Simulation summary

r2SCAN+rVV10 predicts that BiS₂ (C2/m) has an average atomic basin volume of bismuth from Bader analysis of 22.5 Å^3 and an average atomic basin volume of sulfur from Bader analysis of 24.8 Å^3.

r²SCAN gives Ir (P4₂/mnm) an interband imaginary permittivity ε″ at 3 eV of 21 and an interband imaginary permittivity ε″ at 5 eV of 8.4.

r²SCAN predicts that NiPd₂As₄ (C2/m) has a hyperbolic bandwidth of 0.00 eV and a ⟨ε_2^inter⟩ (800–2500 nm) of 48.

r²SCAN predicts that spinel CuAl₅S₈ has an average QTAIM charge of Cu of 0.55 e, an average QTAIM charge of Al of 2.36 e and an average QTAIM charge of S of -1.55 e.

r²SCAN predicts that K₂CeO₃ (C2/m) has a mean atomic volume of 17.5 Å3/atom.

r²SCAN predicts that NbPd₆Au (P4/mmm) has a Nb–Pd nearest-neighbor distance of 2.74 Å, a closest Pd–Pd contact distance of 2.74 Å and a Pd–Au nearest-neighbor distance of 2.79 Å.

r2SCAN+rVV10 predicts that Cs₂RbBiCl₆ (P2₁/c) has a main component V_zz of the EFG tensor at Cs of -3.01 ×10²¹ V/m², an asymmetry parameter η of the Cs EFG tensor of 0.42, an abs(C_Q) for Cs of 0.250 MHz, a position of the highest-frequency peak in the cesium NQR spectrum of 0.053 MHz, a main component V_zz of the EFG tensor at Rb of 1.43 ×10²¹ V/m² and an asymmetry parameter η of the Rb EFG tensor of 0.47.

r2SCAN+rVV10 predicts that Rb₂SrNpS₄ (P2/m) has a hole effective mass along a of 1.0 mₑ, a hole effective mass along [010] of 4.6 mₑ and a m_h* (⊥ ab plane) of 12 mₑ.